Simulation summary

We ran r2SCAN meta-GGA on Fe1 Ga1 Rh2 (#63) and found that its average volume per atom is 13.4 A^3/atom.